{"formula": "wolfram", "sg": "Im-3m, cubic", "case": "ordered alloy with antimony at a site fraction x = 1/16 on the tungsten sublattice, neutral W15Sb supercell, space group Pm-3m", "xc": "DFT-r2SCAN", "lattice constant a_avg expressed for the parent unit cell [angstrom]": 3.180}